Within PBEsol, GeSi5N8 (space group I-4) (+1.6% biaxial strain in the (001) plane, other dimensions held) is found to have an effective mass of electrons of 0.66 m_0.
Within optB88-vdW, HfTiS4 (space group P-3m1) (-1.2% uniaxial strain along [0001]) (remark: doubtful: the gap is so narrow that the bands may be inverted) is found to have an effective mass of electrons of 0.78 m_0.
Within r2SCAN+rVV10, GeSi₁₁ (space group C2, no. 5) (remark: doubtful) is found to have an effective mass of electrons of 0.26 m_0.
A-lanthanum oxide (-2% biaxial strain in the (0001) plane) was studied in WC, where its effective mass of electrons equals 1.27 m_0.
NaPbZrNbO6 (space group F-43m) was studied in LDA, where its effective mass of electrons equals 0.51 m_0.
Within LAK, Cu₂SnWO₆ (space group R3̄, no. 148) is found to have an effective mass of electrons of 0.95 m_0.
Within PBE, ZrHfTi₂O₈ (space group P1̄, no. 2) (-2% biaxial strain in the (001) plane) is found to have an effective mass of electrons of 0.96 m_0.
NaPS3 (space group C2/m) was studied in rev-vdW-DF2, where its effective mass of electrons equals 1.70 m_0.